Calculated properties

ωB97M-V/C-PCM//B3LYP-D4 run on aqueous Hf-O scission with H3PO4 as the etching species (Hf(OH)2F-OHf(OH)3 cluster for HfO2), 3 extra explicit H2O, [etchant] = 1 M, incoming ligand coordinates to the metal first (remark: this method missed its lab check; the change with temperature is unreliable; the metal has fewer neighbors than in many solids, so may react far more easily than its film; the metal may hold too few waters; ωB97M-V's barriers on metals are below measured ones; forms with a further bridge, which can be much lower, were left out) finished: log10 of the Eyring rate per bond in s⁻¹ (80 °C, 1 mol/L of etchant) = 1.7, log10 of the Eyring rate per bond in s⁻¹ (160 °C, 1 mol/L of etchant) = 3.4